{"formula": "low-density a-InGaZnO4 model with ρ = 5.24 g·cm⁻³", "case": "O atom (neighbours Zn at 1.91 Å (which has 3 O), Ga at 1.91 Å (3 O), Zn at 1.92 Å (4 O), Zn at 2.11 Å (4 O); 2.74 Å from the defect) at an O vacancy (charge 0; the missing O was bonded to 1 In, 1 Ga and 1 Zn; nearest metals In at 1.4 Å, Ga at 1.4 Å, Zn at 2.6 Å, Zn at 3.4 Å and Zn at 3.5 Å)", "xc": "r2SCAN", "remark": "not checked against measurements; a learned potential made the glass; with the core hole its sign may differ", "ΔEB(O 1s, initial state) with respect to the pristine-film O average [eV]": 0.64, "initial-state O 1s core-level binding energy shift relative to the same atom in the defect-free structure [eV]": 0.53}